crystal & space group & case & functional & volume [Å³ per atom] \\
\hline
Au3Ag2In2Sn3 & Pm & at 6 GPa & DFT-r2SCAN & 21 \\
AlBN2 & P3m1 & +3% biaxial strain in the (0001) plane & DFT-PBE & 9 \\
rhombohedral Zn5Hg2S6Te & R3m, #160 & - & DFT-PBEsol & 22 \\
Hf3Co3GeSi2 & P-6 & - & DFT-r2SCAN & 14 \\